We ran DFT-r2SCAN on an In atom (with a share of the trapped electrons; neighbours O at 2.13, 2.20, 2.29 and 2.33 Å; nearest metal Zn at 2.66 Å; 1.62 Å from the defect) at an O vacancy (charge 0; the missing O was bonded to 1 In, 2 Ga and 1 Zn; nearest metals In at 1.6 Å, Zn at 2.0 Å, Ga at 2.3 Å, Ga at 2.5 Å and Ga at 2.8 Å) in amorphous-phase InGaZnO$_{4}$ (remark: such values missed their lab check, which had only other elements; a learned potential made the glass) and found that its C_Q (e²qQ/h) of ¹¹⁵In is -140 MHz and its asymmetry parameter η of the electric field gradient tensor is 0.54.